Q: What does SCAN+rVV10 give for rhombohedral B2 Cd1 O6 Si1 [R-3]?
A: The E_form is -2.54 eV/atom.